{"formula": "VPd2Zn", "sg": "P4/mmm", "case": "(110) surface, 3.9 Å film", "xc": "HSE06 hybrid DFT", "vacuum work function [eV]": 4.46}
{"formula": "ScHfTi2Sb2", "sg": "I4mm", "case": "(100) surface, 9.9 Å film", "xc": "HSE06 hybrid DFT", "vacuum work function [eV]": 3.79}